| Crystal | Method | Binding energy [meV/Å²] | Spacing [Å] | Interface dipole [eV] |
|---|---|---|---|---|
| WSTe on phosphorene | r2SCAN+rVV10 | 18.79 | 3.725 | -0.155 |